## Ru3RhAl4 [I4/mmm], (100) surface, 8.4 Å film
DFT-HSE06 results
remark: doubtful: it includes the strain energy of another functional's geometry
surface energy: 2.5 J/m²

## YbGa2Al2 [I4/mmm], (100) surface, 4.1 Å film
TM results
remark: doubtful: the cell isn't fully relaxed
surface energy: 1.2 J/m²